First-principles data

We ran RPBE//r2SCAN+rVV10 on the reaction Si2H6(g) + H* → Si2H5* + H2(g) (exchange with a surface group; the molecule's Si atom gives one of its own H atoms to the leaving group, and takes the surface's) at a surface Ge atom next to Si on hydrogen-terminated Si(001)-2×1 surface (cell cross-section 2.36 nm² parallel to the surface) (remark: not checked against measurements) and found that its energy of adsorption before reaction, with negative values for bound states is 0.39 eV, its energy of the separated products relative to the separated reactants is 0.05 eV, its pre-desorption reaction energy, from separated reactants to adsorbed products is 0.11 eV and its product desorption energy is -0.07 eV.
When the etch step (*Si)2(*SiBr)SiBr + Br(g) → (*Si)2SiBr2 + *SiBr• (Br• breaking the Si-Si dimer bond) on Si(100)(2×1)-Br, one Br atop each dimer atom (simulation cell with a 1.18 nm² cross-section parallel to the surface) is calculated with HSE06-D3(BJ)//r2SCAN+rVV10 with a ωB97M-V cluster correction (remark: not checked against measurements; without the halogen atom's spin-orbit coupling), the energy of adsorption before the reaction step (negative if bound) is -0.25 eV.
We ran rev-vdW-DF2//r2SCAN+rVV10 on the etch step (*O)3SiF + PF3(g) → (*O)2SiF2 + *OPF2 (PF3 breaking the Si-O back bond) on amorphous SiO2 with 4.1 OH per nm² (at the Si that starts bonded to F at 1.58, O at 1.60, O at 1.61 and O at 1.63 Å, whose 1.63 Å bond breaks, 1.45 nm² cell) (remark: not checked against measurements; one patch of a glass that a learned potential made; one site of one small amorphous model; the reference surface relaxed to a lower form; the surface is metastable, as it has a lower form) and found that its energy change on adsorption of the intact reactant (negative if bound) is -0.37 eV and its relative energy of the product (separated reactants = 0) is -1.18 eV.
We ran HSE06-D3(BJ)//r2SCAN+rVV10 on the reaction O-H* + Hf(OtBu)4 → O-Hf(OtBu)3* + tBuOH (first ligand exchange) on hydroxylated m-HfO2(-111), OH_t = 2.3 nm⁻² and OH_br = 2.3 nm⁻² (t = terminal, br = bridging) (cell cross-section 1.31 nm² parallel to the surface) (remark: not checked against measurements) and found that its energy of adsorption before reaction, with negative values for bound states is -3.44 eV, its energy of the separated products relative to the separated reactants is -2.11 eV, its reaction energy ΔE, separated reactants → separated products, at the most favorable site found is -2.56 eV, its pre-desorption reaction energy, from separated reactants to adsorbed products is -2.74 eV and its product desorption energy is 0.63 eV.
When the reaction O-H* + HfCp(NMe2)3 → O-Hf(C5H5)(NMe2)2* + HNMe2 (first ligand exchange) on hydroxylated monoclinic ZrO2(001), with 7.5 bridging OH per nm² (calculated in a cell of 1.07 square nanometers) is calculated with rev-vdW-DF2//r2SCAN+rVV10 (remark: not checked against measurements; a ligand has slipped in that state), the energy change on reactant adsorption (adsorbed minus separated) is -0.97 eV.
When the reaction CBr4(g) → CBr3* + Br* (dissociative adsorption; CBr3 goes to the As atom and Br to the Ga atom) at the two atoms of one dimer (bare Ga and bare As) on clean GaAs(001)-c(4×4)α surface (middle dimer in its block, cell area 1.28 nm²) is calculated with RPBE//r2SCAN+rVV10 (remark: not checked against measurements), the energy of adsorption before reaction, with negative values for bound states is 0.19 eV and the product energy referenced to the separated reactants is -0.81 eV.
When the etch step (*N)2(*NH)SiF + HF(g) → (*N)2SiF2···*NH2 (HF adding across the Si-N back bond (to *NH); biaxially strained by -4%) on β-Si3N4(0001) surface with 6.0 NH2 groups and 6.0 NH groups per nm² (computational cell spanning 1.38 nm² in the surface plane) is calculated with RPBE//r2SCAN+rVV10 (remark: not checked against measurements), the energy change on adsorption of the intact reactant (negative if bound) is -0.22 eV and the relative energy of the product (separated reactants = 0) is 0.86 eV.
When the etch step HCl(g) → Cl (on 3 In) + H (on 1 O) (HCl splitting its H-Cl bond, starting over In and O) on fluorinated bixbyite In2O3(111), with 3.4 bridging F per nm² (1.78 nm² cell) is calculated with HSE06-D3(BJ)//r2SCAN+rVV10 (remark: not checked against measurements), the energy change on adsorption of the intact reactant (negative if bound) is -0.43 eV and the relative energy of the product (separated reactants = 0) is -1.72 eV.